Computed values

## O/Ru(0001) (3 L O2 at 400 K)
kinetic Monte Carlo on r2SCAN (VASP) results
Θ(O): 0.085 ML